When a germanium-on-silicon substitution complexed with a magnesium-on-silicon substitution in beta-trisilicon tetranitride (charge -1, spin 1/2, about Cs symmetry, nucleus: Ge with 4 N at 1.81 to 1.82 Å, part of the defect, 1.82 Å from the atom with the most spin) is calculated with r2SCAN on HSE06 geometries, the CQ(⁷³Ge) is -10.8 MHz and the net spin within the atom's Voronoi cell is -0.003 electrons.
When an arsenic-on-germanium substitution complexed with a silicon-on-germanium substitution in rutile germanium(IV) oxide (charge 0, spin 1/2, about C2v symmetry, nucleus: Ge with 6 O at 1.86 to 1.91 Å, 3.48 Å from the atom with the most spin, mean of 2 alike) is calculated with DD-PBE0 on HSE06 geometries (remark: this charge is never the stable one), the CQ(⁷³Ge) is 18.4 MHz and the net spin within the atom's Voronoi cell is 0.005 electrons.
When a germanium-on-magnesium substitution in MgO (magnesium monoxide) in Fm-3m, no. 225 (charge +1, spin 1/2, about Oh symmetry, nucleus: Ge with 6 O at 2.07 to 2.11 Å, part of the defect and with the most spin) is calculated with DD-PBE0 on HSE06 geometries (remark: this charge is never the stable one), the CQ(⁷³Ge) is 0.00 MHz and the net spin within the atom's Voronoi cell is 0.361 electrons.
When a carbon-on-nitrogen substitution complexed with a germanium-on-aluminum substitution in w-aluminium nitride (charge -1, spin 1/2, about Cs symmetry, nucleus: Ge with 1 C at 1.91 Å and 3 N at 2.02 to 2.05 Å, part of the defect and with the most spin) is calculated with r2SCAN on HSE06 geometries (remark: this charge is never the stable one), the CQ(⁷³Ge) is 89.6 MHz and the net spin within the atom's Voronoi cell is 0.282 electrons.
We ran PBEsol on HSE06 geometries on Ge on Ga's site next to Li on Ga's site in wurtzite GaN in P63mc (charge +1, spin 1, about C1 symmetry, nucleus: Ge with 4 N at 1.83 to 1.90 Å, part of the defect, 3.87 Å from the atom with the most spin) and found that its CQ(⁷³Ge) is 21.0 MHz and its net spin within the atom's Voronoi cell is 0.000 electrons.
When a germanium-on-silicon substitution complexed with a sulfur-on-oxygen substitution in alpha-quartz silicon(IV) oxide in P3221, no. 154 (charge +1, spin 1/2, about C1 symmetry, nucleus: Ge with 3 O at 1.70 to 1.72 Å and 1 S at 2.25 Å, part of the defect, 2.25 Å from the atom with the most spin) is calculated with PBEsol on HSE06 geometries, the CQ(⁷³Ge) is -35.6 MHz and the net spin within the atom's Voronoi cell is -0.002 electrons.
We ran DD-PBE0 on HSE06 geometries on Ge on Zr's site next to Hf on Zr's site in monoclinic ZrO2 in P21/c (charge +1, spin 1/2, about C1 symmetry, nucleus: Ge with 6 O at 1.85 to 2.15 Å, part of the defect, 2.88 Å from the atom with the most spin) and found that its CQ(⁷³Ge) is -21.5 MHz and its net spin within the atom's Voronoi cell is -0.003 electrons.
We ran r2SCAN on HSE06 geometries on Ge on Ga's site next to Mg on Ga's site in beta-Ga2O3 in C2/m (charge +1, spin 1/2, on the Ga site with 4 O at a mean 1.84 Å and the Ga site with 6 O at a mean 2.00 Å, about C1 symmetry, nucleus: Ge with 4 O at 1.73 to 1.77 Å, part of the defect, 3.71 Å from the atom with the most spin) and found that its CQ(⁷³Ge) is 25.4 MHz and its net spin within the atom's Voronoi cell is 0.000 electrons.